First-principles data

1. amorphous In-Ga-Zn oxide (In:Ga:Zn = 4:2:3), In atom (bonded to 5 O; 3.50 Å from the defect) at interstitial H (charge -1; as a hydroxyl; nearest metals In at 2.6 Å, In at 2.7 Å, In at 3.0 Å, Zn at 3.0 Å and In at 3.2 Å): LAK on r2SCAN geometries (remark: such values missed their lab check, which had only other elements; a learned potential made the glass; metals trap two of the electrons, and in HSE06 such forms are almost never as stable as charge +1) ¹¹⁵In quadrupolar coupling constant C_Q 309 MHz
2. amorphous In-Ga-Zn oxide (In:Ga:Zn = 3:1:2), In atom (with a share of the trapped electrons; neighbours O at 2.10, 2.12, 2.13 and 2.42 Å; nearest metal In at 2.67 Å; 2.7 Å from the defect) at interstitial H (charge -1; as a hydroxyl; nearest metals Zn at 2.5 Å, Ga at 2.6 Å, Zn at 2.6 Å, Zn at 2.6 Å and In at 2.7 Å): DFT-r2SCAN (remark: such values missed their lab check, which had only other elements; a learned potential made the glass; it may ionize in a larger cell; metals trap two of the electrons, and in HSE06 such forms are almost never as stable as charge +1; includes a lasting rearrangement of the glass) ¹¹⁵In quadrupolar coupling constant C_Q 288 MHz, ηQ 0.74
3. amorphous oxide with a metal composition of In:Ga:Zn = 4:1:1, In atom (bonded to 6 O; 3.93 Å from the defect) at an O vacancy (charge +2; the missing O was bonded to 2 In and 1 Ga; nearest metals In at 2.1 Å, In at 2.2 Å, Ga at 2.2 Å, In at 3.2 Å and In at 3.9 Å): DFT-r2SCAN (remark: such values missed their lab check, which had only other elements; a learned potential made the glass) ¹¹⁵In quadrupolar coupling constant C_Q -286 MHz, ηQ 0.84
4. amorphous-phase InGaZnO4, In atom (bonded to 5 O; to 6 O without the defect; 2.37 Å from the defect) at an O vacancy (charge 0; the missing O was bonded to 1 In, 2 Ga and 1 Zn; nearest metals Ga at 1.5 Å, Ga at 1.7 Å, Zn at 2.2 Å, In at 2.4 Å and Ga at 3.5 Å): DFT-r2SCAN (remark: such values missed their lab check, which had only other elements; a learned potential made the glass; the sign means little, as η is near 1) ¹¹⁵In quadrupolar coupling constant C_Q -252 MHz, ηQ 0.91